Simulation summary

Q: What does HSE06 hybrid DFT give for YSH (P6_3/mmc, no. 194) (under biaxial strain of -2% in the (11-20) plane)?
A: The V/N is 14.6 Å^3/atom.

Q: What does r2SCAN meta-GGA give for Cu3RbTeSe (P3m1, no. 156)?
A: The V/N is 29.4 Å^3/atom.